Calculated properties

GeMg2O6Ti (R3, No. 146) was studied in HSEsol (remark: doubtful: it includes the strain energy of another functional's geometry), where its enthalpy of mixing ΔH_mix from the R-3 end members MgTiO3 and MgGeO3 equals 25.98 meV atom⁻¹.